DFT results

With GFN1-xTB (tight binding), we obtain for Al1 As2 Ga1 in P3m1, trigonal (P3m1 order with 17% unlike pairs) an E − E(P3m1 order, 33% unlike pairs) of 8.280 meV per atom.
Calculations on Mg1 O2 Zn1 in P3m1, trigonal (P3m1 order with 17% unlike pairs) with r²SCAN+D3(BJ) (remark: doubtful: it includes the strain energy of another functional's geometry) yield an E − E(P3m1 order, 33% unlike pairs) of 1.780 meV per atom.
Calculations on SnSiGe2 in P3m1 (P3m1 order with 17% unlike pairs) with LDA (remark: doubtful: it includes the strain energy of another functional's geometry) yield an E − E(P3m1 order, 33% unlike pairs) of 0.134 meV per atom.
With LDA, we obtain for Cd3 Se1 Te2 in P63mc, hexagonal an E − E(P3m1 order, 33% unlike pairs) of 0.014 meV per atom.
With GFN1-xTB (tight binding), we obtain for CuPt-ordered Ga2PAs an E − E(P3m1 order, 33% unlike pairs) of -3.742 meV per atom.
With WC, we obtain for GaAlN2 in P3m1 (P3m1 order with 50% unlike pairs) (remark: doubtful: it includes the strain energy of another functional's geometry) an E − E(P3m1 order, 33% unlike pairs) of 1.075 meV per atom.
Calculations on Al2 Ga1 N3 in P3m1, trigonal (P3m1 order with 17% unlike pairs) with LDA yield an E − E(P3m1 order, 33% unlike pairs) of -1.025 meV per atom.
Calculations on Al1 Ga1 In1 P3 in P3m1, trigonal (P3m1 order with 0% unlike pairs) with GFN1-xTB (tight binding) yield an E − E(P3m1 order, 33% unlike pairs) of 22.58 meV per atom.